Task: estimate the GGA-PBE result for AuCoNi2Sn4 [P2/m] (remark: doubtful: it includes the strain energy of another functional's geometry).
Answer: enthalpy of formation -0.17 eV atom⁻¹